Calculated properties

1. InZr4SiC2 (space group P-6m2, #187): r2SCAN reflectance at 450 nm 44 %, reflectance at 550 nm 49 %, reflectance at 633 nm 52 %, reflectance at 650 nm 53 %